Computed values

When the 48 Zn atoms in amorphous gallium-zinc oxide (1:2 Ga:Zn) (quenched structure 6, no defects) is calculated with r²SCAN (remark: not checked against measurements; a learned potential made the glass), the average initial-state Zn 1s binding energy shift of the 42 atoms coordinated by 4 O, relative to the average over all Zn atoms is 0.00 eV and the average initial-state Zn 1s binding energy shift of the 4 atoms coordinated by 5 O, relative to the average over all Zn atoms is -0.29 eV.